DFT results

Zr₄MgO₉ in C2/m was studied in hybrid DFT (HSE06), where its calculated direct gap Eg^dir equals 5.37 eV and its calculated band gap including spin-orbit coupling equals 5.31 eV.
BaCaCdSb2 in Cmc21 was studied in r²SCAN+rVV10, where its c-axis hole effective mass equals 0.16 m_e, its hole effective mass along a equals 0.63 m_e and its hole effective mass along b equals 0.67 m_e.